Computed values

r²SCAN+rVV10 predicts that triclinic C32H32CuN2O10 in P-1, triclinic has an elastic constant (C44) of 4.7 GPa, an elastic constant (C55) of 4.9 GPa, an elastic constant (C66) of 24.1 GPa, an elastic constant (C14) of 1.7 GPa, an elastic constant (C15) of -0.2 GPa and an elastic constant (C16) of 9.2 GPa.
HSE06 predicts that monoclinic BaGeTe2 in C2/c, monoclinic has a computed band gap of 1.99 eV.